Calculated properties

With PET-OMat-S (machine-learned potential), we obtain for a Pt3AgCu8(001) slab (C2/m) (film 19.2 angstroms in thickness) (remark: doubtful: the cells may differ in a second way, such as a distortion that only some of them made, so their differences needn't come from the stated change) a surface energy of 1.48 J/m².

Calculations on a CdHg2Zn2Se5(010) slab (Imm2) (film 8.3 angstroms in thickness) with r2SCAN meta-GGA yield a surface energy of 0.28 J/m².

Calculations on a β-platinum(IV) oxide(100) slab (Pnnm) (film 11.2 angstroms in thickness) with r2SCAN meta-GGA yield a surface energy of 1.96 J/m².

Calculations on a Hf3Sb(100) slab (I-4) (film 11.1 angstroms in thickness) with TM (remark: doubtful: it includes the strain energy of another functional's geometry) yield a surface energy of 2.02 J/m².